Compound  System  Functional  Remark  Quadrupole coupling C_Q of ¹⁷O [MHz]
am-InGaZnO₄  O atom (bonded to 1 In, 1 Ga and 1 Zn; 3.85 Å from the defect) at an O vacancy holding two H (charge 0; as two H on metals; the missing O was bonded to 2 In and 1 Zn; nearest metals In at 2.0 Å, In at 2.4 Å, Zn at 3.2 Å, Ga at 3.3 Å and Ga at 3.6 Å)  HSE06 on r2SCAN geometries  such values missed their lab check; a learned potential made the glass  5.08